Computed values

* Ti(NEt2)4 adsorbed on hydroxylated α-Al2O3(0001), with 15.3 bridging OH per nm², coverage 0.73 × 10¹⁴ cm⁻², molecular state: RPBE-D3//r²SCAN+rVV10 (remark: not checked against measurements) adsorption energy (negative if bound) -1.32 eV